Calculated properties

According to ωB97M-V//ωB97X-D3(BJ), the gas-phase dissociation MoCp2Br⁻ → MoCp2 + Br⁻ (remark: not checked against measurements) has a dissociation energy at 0 K of 0.76 eV.
According to ωB97M-V//ωB97X-D3(BJ), the gas-phase dissociation AlH2(NMe2)⁻ → AlH2⁻ + NMe2 (remark: not checked against measurements; the ion is at best metastable) has a dissociation energy at 0 K of 2.87 eV.
At the ωB97M-V//ωB97X-D3(BJ) level, the gas-phase release of a singly charged bromine cation from AlFBr⁺ to form AlF (remark: not checked against measurements) shows a dissociation energy at 0 K of 5.74 eV.
According to ωB97M-V//ωB97X-D3(BJ), the gas-phase dissociation PBr⁺ → P⁺ + Br (remark: not checked against measurements) has a dissociation energy at 0 K of 4.14 eV.
At the ωB97M-V//ωB97X-D3(BJ) level, the gas-phase dissociation MoO2Cl(OMe)⁻ → MoO2Cl⁻ + OCH3 (remark: not checked against measurements; unsure, as CCSD(T) disagrees; a ground state's spin is unsure) shows a dissociation energy at 0 K of 3.55 eV.
According to ωB97M-V//ωB97X-D3(BJ), the gas-phase release of a singly charged oxygen cation from COI2⁺ to form CI2 (remark: not checked against measurements; unsure, as CCSD(T) disagrees) has a dissociation energy at 0 K of 11.61 eV.
At the ωB97M-V//ωB97X-D3(BJ) level, the gas-phase dissociation InMe2Ph⁺ → InMe2 + Ph⁺ (remark: not checked against measurements) shows a dissociation energy at 0 K of 3.22 eV.
At the ωB97M-V//ωB97X-D3(BJ) level, the gas-phase dissociation Si(OMe)(OEt)⁻ → Si(OMe) + OEt⁻ (remark: not checked against measurements; more diffuse functions might bind the anion more; the ion is at best metastable) shows a dissociation energy at 0 K of 2.91 eV.
According to ωB97M-V//ωB97X-D3(BJ), HfHF⁻(g) → HfH⁻(g) + F(g) (remark: not checked against measurements) has a dissociation energy at 0 K of 7.20 eV.
According to ωB97M-V//ωB97X-D3(BJ), the separation of Ag(N2)⁺ into Ag⁺ and N2 fragments in vacuum (remark: not checked against measurements) has a dissociation energy at 0 K of 0.56 eV.
According to ωB97M-V//ωB97X-D3(BJ), the gas-phase dissociation IrO2I⁻ → IrO2 + I⁻ (remark: not checked against measurements) has a dissociation energy at 0 K of 2.11 eV.
According to ωB97M-V//ωB97X-D3(BJ), WCl2Br2⁻(g) → WCl2Br⁻(g) + Br(g) (remark: not checked against measurements) has a dissociation energy at 0 K of 3.56 eV.